LDA gives Al4PSb3 (Cmmm) a ΔHf of 0.1 eV per atom.

Measurements on GeO2 (phase not stated) find a formation enthalpy of -536.8 kJ/mol (298 K). TPSS predicts that ideal beta-cristobalite GeO2 (Fd-3m) has a ΔHf of -1.6 eV per atom.

GFN1-xTB (tight binding) gives In2PAs (P-4m2, tetragonal) (under 1 GPa) (remark: without LO-TO splitting) a top zone-centre optical mode of 336 cm-1.

MACE-MPA-0 (machine-learned potential) gives Ga2AlN2As (I-4m2, tetragonal) (remark: doubtful: it relaxed to a cell whose proportions differ from the given one's by over 8%) a Voigt–Reuss–Hill shear modulus of 35.58 GPa, a Young's modulus E in the Hill approximation of 92.35 GPa, an elastic stiffness c11 of 131.2 GPa, an elastic stiffness c12 of 34.73 GPa, an elastic stiffness c13 of 59.80 GPa and an elastic stiffness c33 of 113.8 GPa.

PBEsol gives Ag3Ca3AsP2 (P-62c, hexagonal) a bulk modulus B0 of 75 GPa.

PET-OMAD-S+D3(BJ) (machine-learned potential) gives Ga4SeS3 (P3m1) a ΔHf of -0.7 eV per atom.

PBE+D2 predicts that CaNa2NI (P4/mmm, tetragonal) (uniaxially strained by +1.5% along [100]) has a mean atomic volume of 22 Å3/atom.

PBE+D3 gives a sheet of In3GaTe2Se2 (-2% uniaxial strain in its plane, at right angles to a shortest lattice vector) (remark: doubtful) an electron affinity (EA) of 4.3 eV.

In experiments on SnO2 (cassiterite, P42/mnm), the static permittivity is 14 (natural mineral, dielectric-liquid separation method). PBEsol predicts that tin dioxide (SnO2) (P3221, trigonal) has a static relative permittivity of 8.

r2SCAN predicts that Ni7PdGe4Si4 (Pm, monoclinic) (biaxial ε∥ = +1.5%, (001) plane) has a mean atomic volume of 13 Å3/atom.

r2SCAN gives B2PN (P-4m2, tetragonal) (biaxial ε∥ = -1.6%, (001) plane) a calculated direct gap Eg,dir of 0.690 eV.

r2SCAN gives FeScSrO4 (P212121, orthorhombic) a net spin moment of 0.0 μB per atom.